Computed values

HSE06 ΔSCF on r2SCAN geometries gives an O atom (neighbours Zn at 1.88 Å (which has 3 O), Zn at 2.00 Å (4 O), Zn at 2.03 Å (4 O), Zn at 2.06 Å (5 O)) in low-density amorphous InGaZnO<sub>4</sub> (5.24 g/cm³) (defect-free quenched configuration #5) (remark: not checked against measurements; a learned potential made the glass) an O 1s binding energy relative to the average for oxygen in the defect-free film of 0.21 eV.
transition-state theory on ωB97M-V//r2SCAN+rVV10 gives the reaction Mo(CO)6 → Mo(CO)5* + CO on amorphous SiO<sub>2</sub> bearing 4.1 fluorine atoms per square nanometer (lateral cell area 1.45 nm², under 10 Pa of gas) (remark: r2SCAN+rVV10 missed its lab check on sticking probabilities; one patch of a glass that a learned potential made; the saddle may be that of another motion; the slab has a lower form) an Arrhenius activation energy referenced to the adsorbed state at 250 °C of 1.46 eV, a log10(k/s⁻¹) from the adsorbed state at 250 °C of 0.4, a log10(k<sub>rev</sub>/s⁻¹) at 250 °C of 10.8 and a log10 γ (γ = reaction probability per collision) at 250 °C of -11.4.